Calculated properties

| formula | space group | case | method | integrated spin density summed over all La sites [electrons] | integrated spin density summed over all O sites [electrons] | integrated spin density summed over all Zr sites [electrons] |
|---|---|---|---|---|---|---|
| hexagonal lanthanum oxide | P-3m1, No. 164 | Zr-for-La substitution paired with interstitial O, +2 charge state, S = 1/2, symmetry close to C1 | r2SCAN on HSE06 geometries | -0.01 | 1.02 | -0.01 |